DFT results

At the DFT-r2SCAN level, PdIn2SiSe6 in P31, no. 144 shows a V/N of 27.4 A^3/atom.
According to DFT-r2SCAN, Mn5Al2Si3 in C2/m has a V/N of 12.6 A^3/atom.